First-principles data

With ωB97M-V//ωB97X-D3(BJ), we obtain for the gas-phase ligand exchange RuHCl(CO)3 + SiH4 → RuH2(CO)3 + SiH3Cl (remark: not checked against measurements; the saddle lies below the separated products) a ΔH‡(298 K) relative to separated reactants on the singlet surface of 0.8 kJ/mol. Calculations on TiF4 + GeH3 → TiF3 + GeH3F (abstraction, gas phase) with r²SCAN-D4//ωB97X-D3(BJ) (remark: the same calculation in ωB97M-V missed its lab check on activation energies; the saddle lies below the separated products) yield a ΔH‡(298 K) relative to separated reactants on the doublet surface of 33.1 kJ/mol. With PW6B95-D3(BJ)//ωB97X-D3(BJ), we obtain for the gas-phase abstraction Ti(CH3CH(CH3)O)4 + CH3 → Ti(CH3CH(CH2)O)(CH3CH(CH3)O)3 + CH4 (remark: the same calculation in ωB97M-V missed its lab check on activation energies) a ΔH‡(298 K) relative to separated reactants on the doublet surface of 41.9 kJ/mol. With ωB97M-V//ωB97X-D3(BJ), we obtain for the gas-phase protolysis Pt(CH3)(NH2)(cod) + NH3 → Pt(NH2)2(cod) + CH4 (cod: 1,5-cyclooctadiene) (remark: this method missed its lab check on activation energies) a ΔH‡(298 K) relative to separated reactants on the singlet surface of 189.5 kJ/mol.